Computed values

Formula & Space group & System & Theory & Remark & Result \\
\hline
intermetallic Ni4Cu & R-3m & double counting: fixed, bands: pbesol, kelvin: 600 & PBEsol+DMFT at 600 K with a fixed double counting & - & magnetic-ion contribution to the states at the poorer edge of the DMFT gap (0 if there is no gap or a wide band sets it) 0.00 % \\
Mn4GeSi3 & R3 & - & r²SCAN & - & magnetization M 1.0 μB/atom \\
In2NbO5 & P21/c & - & r²SCAN & - & magnetization M 0.0 μB/atom \\
Ti6Mn9Ga2Si & P-3m1 & - & r²SCAN & - & bulk modulus 86 GPa \\
LiV3OF11 & P2_1 & - & r²SCAN+U+rVV10 & - & atomic volume 12 Å³/atom \\
potassium tin telluride (K3SnTe3) & C2/m & - & r²SCAN & - & magnetization M 0.0 μB/atom \\
barium terbium telluride (Ba5TbTe3) & I4/mmm & - & r²SCAN & 4f levels left out & theoretical bandgap 0.0 eV \\
barium samarium magnesium nitride (Ba2SmMgN3) & C2/m & - & r²SCAN & - & atomic volume 21 Å³/atom \\
Zn3Fe2GeS8 & Pc & - & r²SCAN & - & magnetization M 0.0 μB/atom \\
Sr8Ru4WTeO24 & P2/m & (1 0 1) surface & r²SCAN & - & γ_surf 0.9 J/m2 \\
niobium oxide (Nb5O7) & P4/mmm & - & r²SCAN & - & magnetization M 0.0 μB/atom \\
CuO2 & Pnnm & - & r²SCAN+U & - & magnetization M 0.0 μB/atom \\
ZrSnSiO6 & C2/m & - & r²SCAN & - & heat of formation -2.9 eV/atom \\
calcium manganese nitride (CaMnN2) & P2_1/c & - & r²SCAN & - & bulk modulus 83 GPa \\
lanthanum nickel gold antimonide (LaNi2Au3Sb4) & P2_1/m & - & r²SCAN+rVV10 & - & magnetization M 0.0 μB/atom \\
Li2Hf2IrPtAlSn & Cc & - & HSE06 & - & theoretical minimum direct band gap 2.04 eV; theoretical E_g^SOC 1.76 eV \\
strontium hafnium tin sulfide (SrHfSnS5) & C2/m & - & r²SCAN & - & atomic volume 26 Å³/atom \\
Ca5CAs2 & Pbam & - & r²SCAN & - & atomic volume 24 Å³/atom \\
tantalum manganese germanide (Ta2Mn3Ge) & P6_3/mmc & - & r²SCAN & - & density ρ 11.90 g/cm3; energy above the convex hull of competing phases -11 meV/atom; energy of cohesion 5.14 eV/atom; density of states at the Fermi level 0.75 per eV per atom \\
manganese aluminum silicide (MnAlSi) & P4/nmm & spin-paired calculation & r²SCAN & - & density ρ 5.11 g/cm3; energy of cohesion 4.15 eV/atom \\
intermetallic LuCr2Ga4 & I4/mmm & (1 1 2) surface & GGA-PBEsol & - & γ_surf 1.5 J/m2 \\
SrCaFe3RuSi4 & P4/nmm & - & GGA-PBEsol & - & theoretical bandgap 0.0 eV \\
TeS2 & P2 & - & r²SCAN+rVV10 & - & atomic volume 28 Å³/atom \\
intermetallic K2HgSn & P6_3/mmc & - & r²SCANh & - & atomic volume 36 Å³/atom \\
niobium vanadium oxide (NbV2O6) & Cmcm & - & r²SCAN+U & the magnetic order is undecided & largest atomic magnetic moment 1.19 Bohr magnetons; saturation magnetization 0.00 T; E(lowest non-FM order) − E(FM) -1 meV per magnetic atom \\
intermetallic MnFe6Ga & P-6m2 & - & r²SCAN & - & atomic volume 12 Å³/atom \\
iron fluoride (FeF4) & Fdd2 & - & r²SCAN+U & - & atomic volume 12 Å³/atom \\
BaMoSe4 & I41/a & - & r²SCAN & - & atomic volume 32 Å³/atom \\
Cs9(CN)2I7 & C2/m & - & r²SCAN & - & shear elastic modulus 7 GPa; Young's modulus E 17 GPa \\
intermetallic W2CrCu3 & P6_3/mmc & - & r²SCAN & - & largest atomic magnetic moment 2.26 Bohr magnetons; saturation magnetization 0.00 T; magnitude of the spin polarisation P at the Fermi energy 0.00 %; E(lowest non-FM order) − E(FM) -45 meV per magnetic atom \\
iron indium rhenium oxide (FeInReO6) & P-42_1m & - & r²SCAN & - & heat of formation -1.7 eV/atom \\
PoTeSe & P2_1/m & - & HSE06 with spin-orbit coupling & - & SOC-induced band gap narrowing (HSE06) 0.00 eV; HSE06 band gap without SOC 0.00 eV \\